Calculated properties

With AFQMC on cohesion (with the RPA's size correction), we obtain for CaGeN2 [I-42d] an AFQMC atomization energy per atom of 4.659 eV/atom and a ratio of the correlation contribution to the total cohesive energy of 47 %.
Calculations on HfGaGe [Cmcm] with DFT-r2SCAN yield a G-modulus of 75.6 GPa and a Young's modulus of 187 GPa.